Ti2CSe2 (space group P-3m1)
functional: DFT-r2SCAN
E_form: -1.06 eV atom⁻¹

(S12)(CO2) (space group R-3m)
functional: r2SCAN+rVV10
E_form: -0.25 eV atom⁻¹